DFT results

Formula	Space group	Case	Functional	Remark	Substitution energy [eV]
As3Cd2SbSn2	No. 5	P replacing As (PAs) (site 1 of 2), substitution level 1/12	r²SCAN+SOC	doubtful: it includes the strain energy of another functional's geometry	0.08
Cr2O8PbTl2	No. 166	Ge replacing Cr (GeCr), substitution level 1/4	r²SCAN+rVV10	-	4.44
CuAl2O4	I41/amd	Au substituting for Cu, 1 in 4	r2SCAN meta-GGA	doubtful: the run may have ended in a false, metastable or unconverged electronic or spin state	3.53
B3Ru2	No. 194	Nb replacing Ru (NbRu), substitution level 1/16	DFT-LDA	doubtful: it includes the strain energy of another functional's geometry	0.41